Simulation summary

* film of cubic BeSe(110) on orthorhombic PtGeSe(010): r2SCAN+rVV10 work of separation W_sep 0.25 J m-2, closest atomic contact across the interface 2.20 Å, interfacial dipole -0.39 eV